Computed values

GGA-PBE run on ordered W₀.₅Mo₀.₅Si₂ (100) surface [Cmmm], 9.1 Å thick layer finished: specific surface energy = 2.21 J/m2
PET-OMat-S (machine-learned potential) run on L12 Ni₃Pt (111) surface, 4.2 Å thick layer finished: specific surface energy = 1.81 J/m2
PET-MAD-S 1.6 (machine-learned potential) run on KCuS₂ (100) surface [Cmcm], 8.1 Å thick layer finished: specific surface energy = 0.23 J/m2
DFT-LDA run on C49 TiSi₂ (001) surface, 7.1 Å thick layer finished: specific surface energy = 1.98 J/m2
PET-OMat-S (machine-learned potential) run on CsTlClI (110) surface [P4mm], 10.6 Å thick layer finished: specific surface energy = 0.06 J/m2
GGA-PBEsol run on ZrN (101̄0) surface [P6₃/mmc], 8.3 Å thick layer (remark: doubtful: it includes the strain energy of another functional's geometry) finished: specific surface energy = 2.48 J/m2
DFT-LDA run on VCrH (010) surface [Cm], 7.2 Å thick layer (remark: doubtful: it includes the strain energy of another functional's geometry) finished: specific surface energy = 3.03 J/m2
AM05 run on ordered Ga₀.₈Al₀.₂As (010) surface [Cm], 8.2 Å thick layer (remark: doubtful: it includes the strain energy of another functional's geometry) finished: specific surface energy = 0.65 J/m2